Simulation summary

Pd3Cd7 [Im-3m], in the unit cell of Pd3Ga7 by TM (remark: doubtful) -> density of states within about 0.4 eV of the Fermi energy 0.325 states/eV per atom
Sc3HfCo4 [Pmmm] by GGA-PBEsol -> a 3.095 Å, unit-cell parameter b 4.360 Å, unit-cell edge length c 8.724 Å, theoretical density 7.746 g/cm^3, average nearest-neighbour interatomic distance 2.646 Å, shortest center-to-vertex distance in the Hf coordination polyhedron 2.625 Å
CoAu7Si2 [I4/mmm] by MS0 (remark: doubtful: the run may have ended in a false, metastable or unconverged electronic or spin state) -> density of states within about 0.2 eV of the Fermi energy 0.910 states/eV per atom, spin polarization P close to the Fermi level -64.83 %, maximum site-projected spin moment 2.162 μ_B
BaLuCuFeO5 [P4mm], +1.5% uniaxial deformation along [110] by PBEsol+SOC (remark: not the ground state) -> density of states within about 0.2 eV of the Fermi energy 0.202 states/eV per atom, maximum site-projected spin moment 3.633 μ_B, magnitude of the largest atomic orbital magnetic moment 0.025 μ_B
ScMnPd6 [P4/mmm] by LDA -> frequency of the lowest Γ-point optical mode (negative values denote imaginary frequencies) 104.9 cm^-1
CsRbLi2GeO4 [P-1] by MACE-MPA-0+D3(BJ) (machine-learned potential) -> Voigt–Reuss–Hill shear modulus 23.81 GPa, VRH Young's modulus 60.37 GPa, isotropic Poisson ratio (VRH) 0.268, longitudinal wave speed cL in a polycrystal 4.179 km s⁻¹, transverse wave speed cT in a polycrystalline solid 2.353 km s⁻¹, elastic-constant Debye temperature TD 310.4 K
BaSrZn6In [P-3m1], P-3m1 ordered phase, 100% dissimilar pairs by r²SCAN -> ΔHf -0.22 eV/atom
LaHAt2 [R3m] by HSE06+D3 -> B0 18 GPa
Zr4Pt7Ge6 [Im-3m] by PET-OMat-S (machine-learned potential) -> longitudinal wave speed cL in a polycrystal 3.873 km s⁻¹, transverse wave speed cT in a polycrystalline solid 1.402 km s⁻¹, elastic-constant Debye temperature TD 183.4 K
BaCa5ZrO8 [Immm] by rigid-ion Morse (force field) -> frequency of the lowest Γ-point optical mode (negative values denote imaginary frequencies) 72.00 cm^-1
C8H10N2 [P21/c] by TASK -> theoretical minimum direct band gap 7.317 eV
Pt2In [P63/mmc], P = 15 GPa by WC -> density of states within about 0.2 eV of the Fermi energy 0.295 states/eV per atom